| compound | system | functional | distance from the silicon centre to a ligand carbon atom [Å] | shortest Si–O bond length (central atom to ligand) [Å] | maximum Si–O distance (central atom to ligand) [Å] | smallest C-Si-O angle (at the central atom) [degrees] | largest C-Si-O angle (at the central atom) [degrees] | smallest O-Si-O angle (at the central atom) [degrees] |
|---|---|---|---|---|---|---|---|---|
| gaseous Si(CH2SiMe3)(OMe)3 | name: trimethoxy(trimethylsilylmethyl)silane | ωB97X-D3(BJ) | 1.841 | 1.636 | 1.648 | 107 | 114 | 105 |